Calculated properties

Sr2Ga2Bi [Cmmm], +3% biaxial strain in the (001) plane
functional: PBEsol
N(E) within ~0.2 eV of E_F: 0.600 states/eV per atom
strain energy: 7.300 meV per atom
mean in-plane stress σ_∥ (positive = tensile): 0.696 GPa

GeNiSiZr2 [C2/m, #12], -2.4% biaxial strain in the (001) plane
functional: r2SCAN
N(E) within ~0.2 eV of E_F: 0.514 states/eV per atom
strain energy: 17.89 meV per atom
mean in-plane stress σ_∥ (positive = tensile): -7.808 GPa

RuTi3 [Fm-3m, #225], at 5 GPa
functional: AM05
N(E) within ~0.2 eV of E_F: 1.703 states/eV per atom
mean carrier speed at the Fermi energy: 3.226 10⁵ m/s
largest atomic spin magnetic moment: 0.001 Bohr magnetons

Nb5Mo [P4/mmm], +1.8% shear strain between [001] and [110]
functional: AM05
N(E) within ~0.2 eV of E_F: 1.196 states/eV per atom

Nb2Pt3 [Immm, #71]
functional: LAK
N(E) within ~0.2 eV of E_F: 0.554 states/eV per atom

Co2FeNi4Pt [Pmmm, #47]
functional: r2SCAN+rVV10
N(E) within ~0.2 eV of E_F: 0.712 states/eV per atom
spin polarization P close to the Fermi level: -56.73 %
largest atomic spin magnetic moment: 3.052 Bohr magnetons

Br2ClHf [Amm2, #38]
functional: rev-vdW-DF2
N(E) within ~0.2 eV of E_F: 0.478 states/eV per atom

AlFe6Ge [P-6m2, #187], spins ferromagnetic
functional: HSE06
N(E) within ~0.2 eV of E_F: 0.299 states/eV per atom
spin polarization P close to the Fermi level: -30.26 %
largest atomic spin magnetic moment: 2.846 Bohr magnetons

Al2Ni3PdTa2 [P3m1, #156]
functional: HSE06
remark: doubtful: the average over energy may be far from the value at the Fermi level itself, and can even change the other way
N(E) within ~0.2 eV of E_F: 0.342 states/eV per atom

MgPb2Te4Zn [Pmmm, #47]
functional: r2SCAN
N(E) within ~0.2 eV of E_F: 0.181 states/eV per atom

O2SiSnSr6 [P4/mmm, #123], on the lattice of Ca6SnSiO2
functional: HSE06
N(E) within ~0.2 eV of E_F: 0.016 states/eV per atom

CoGe3La [I4mm, #107]
functional: HSE06
N(E) within ~0.2 eV of E_F: 0.256 states/eV per atom

rock salt cadmium telluride, +1.5% biaxial strain in the (110) plane
functional: AM05
N(E) within ~0.2 eV of E_F: 0.481 states/eV per atom
mean carrier speed at the Fermi energy: 5.792 10⁵ m/s
strain energy: 2.762 meV per atom
mean in-plane stress σ_∥ (positive = tensile): 1.101 GPa

TiRh7 [Fm-3m], +2% biaxial strain in the (110) plane
functional: AM05
remark: doubtful: the k-mesh, or the interpolation on it, may be too coarse
N(E) within ~0.2 eV of E_F: 0.913 states/eV per atom

Ca6AlSnO2 [Fm-3m]
functional: LDA
N(E) within ~0.2 eV of E_F: 0.646 states/eV per atom

Cu2DyGa2 [I4/mmm, #139]
functional: r2SCAN
remark: doubtful: the cells may be in different spin or electronic states, so their differences needn't come from the stated change
N(E) within ~0.2 eV of E_F: 1.127 states/eV per atom
spin polarization P close to the Fermi level: -63.11 %

Ge2MnRuSc [I-4m2, #119], on the lattice of YMnRuGe2
functional: PBEsol
N(E) within ~0.2 eV of E_F: 0.377 states/eV per atom
spin polarization P close to the Fermi level: 26.13 %
largest atomic spin magnetic moment: 2.780 Bohr magnetons

barium iron tantalate (Ba2FeTaO6) [P4/mmm, #123], on the lattice of Sr2FeTaO6
functional: PBEsol
N(E) within ~0.2 eV of E_F: 0.260 states/eV per atom
spin polarization P close to the Fermi level: -39.18 %
largest atomic spin magnetic moment: 3.068 Bohr magnetons

Al3La2Zn5 [P-4m2, #115], at 4.5 GPa
functional: HSE06
remark: doubtful
N(E) within ~0.2 eV of E_F: 0.313 states/eV per atom

Al2Co3Pt [Cm, #8]
functional: optB88-vdW
N(E) within ~0.2 eV of E_F: 0.990 states/eV per atom
spin polarization P close to the Fermi level: -24.64 %
largest atomic spin magnetic moment: 0.890 Bohr magnetons

HfWS4 [C2/m], on the lattice of HfTiS4
functional: rev-vdW-DF2
N(E) within ~0.2 eV of E_F: 0.609 states/eV per atom

Co8Pt [I4/mmm, #139]
functional: r2SCAN
N(E) within ~0.2 eV of E_F: 0.756 states/eV per atom
spin polarization P close to the Fermi level: -65.80 %
largest atomic spin magnetic moment: 1.934 Bohr magnetons

CaYSe2 [R-3m]
functional: r2SCAN
N(E) within ~0.2 eV of E_F: 0.367 states/eV per atom
mean carrier speed at the Fermi energy: 6.367 10⁵ m/s

Si6Sr [P4/mmm, #123]
functional: r2SCAN
N(E) within ~0.2 eV of E_F: 0.498 states/eV per atom

Zr5TaSi4 [P4/m]
functional: PBEsol
N(E) within ~0.2 eV of E_F: 0.625 states/eV per atom

Cu2InY2 [P4/mbm, #127], +2.4% uniaxial strain along [110], other dimensions held
functional: PBEsol
N(E) within ~0.2 eV of E_F: 0.778 states/eV per atom
strain energy: 4.240 meV per atom
stress along the uniaxial loading direction (positive for tension): 2.749 GPa

Ge2S2SeTe [Pm, #6]
functional: HSE06+D3(BJ)
N(E) within ~0.2 eV of E_F: 0.209 states/eV per atom

MnP-type molybdenum monoarsenide, +6.75% shear strain between [001] and [010]
functional: PBEsol
N(E) within ~0.2 eV of E_F: 0.589 states/eV per atom
strain energy: 15.45 meV per atom
shear stress: 4.401 GPa

L12 Pt3Ti, -0.5% uniaxial strain along [001]
functional: LDA
remark: doubtful
N(E) within ~0.2 eV of E_F: 0.483 states/eV per atom

Ge3SiSn4 [R3m, #160], +1.5% uniaxial strain along [0001]
functional: optB88-vdW
N(E) within ~0.2 eV of E_F: 0.116 states/eV per atom

Nb5Ru [P4/mmm]
functional: r2SCAN
N(E) within ~0.2 eV of E_F: 0.732 states/eV per atom

Sc4FeAl3 [P4/mmm], +2.4% biaxial strain in the (001) plane, other dimensions held
functional: OFR2
N(E) within ~0.2 eV of E_F: 0.355 states/eV per atom
mean in-plane stress σ_∥ (positive = tensile): 4.626 GPa